First-principles data

compound; symmetry; system; method; mean outward shift of the defect site's first shell of neighbours [Å]; largest shift of a host atom [Å]
ordered Zn0.25Cd0.75S; No. 215; neutral missing zinc atom, 32 atoms/cell; r2SCAN meta-GGA; 0.000; 0.051